DFT results

HSE06+D3(BJ) run on SnHgSe2 (R3m), 2D form, 2 layers (remark: doubtful) finished: E_vac − E_VBM = 4.31 eV
HISS run on La2Ni3Ge (P-6m2), (11-20)-oriented surface, 8.2 Å film finished: DOS within ~0.2 eV of EF = 0.568 states/eV per atom